Computed values

With r²SCAN+D3(BJ), we obtain for Hg2Br3I in Cm, #8 (at a pressure of 0.5 GPa) a lowest optical phonon at the zone centre (negative if imaginary) of 15.38 cm⁻¹.